1. CdZnTe2 [P-4m2], -0.5% uniaxial strain along [100]: bond-order (force field) (remark: without LO-TO splitting) top optical phonon 237 cm⁻¹
2. Na-Sn compound NaSn3 [Pm-3m], +2.4% uniaxial strain along [001], other dimensions held: MACE-MPA-0 (machine-learned potential) lowest optical phonon at the zone centre (negative if imaginary) 18.51 cm⁻¹
3. cadmium hydride (CdH2) [Fm-3m]: LDA theoretical band gap 0.00 eV
4. tausonite (STO): RPBE hole mass (harmonic mean over directions) 1.230 m_e